First-principles data

HSE06 on r²SCAN geometries run on non-crystalline InGaZnO₄ formed by cooling at 270 kelvin per picosecond, Ga atom (bonded to 4 O; 3.11 Å from the defect) at an O vacancy holding one H (charge -1; as H on metal; the missing O was bonded to 2 In, 1 Ga and 1 Zn; nearest metals Zn at 1.8 Å, In at 1.8 Å, Ga at 1.9 Å, In at 2.7 Å and Ga at 3.3 Å) (remark: such values missed their lab check; a learned potential made the glass; it may ionize in a larger cell; metals trap two of the electrons, and in HSE06 such forms are almost never as stable as charge +1; includes a lasting rearrangement of the glass) finished: ⁷¹Ga quadrupolar coupling constant C_Q = -14.3 MHz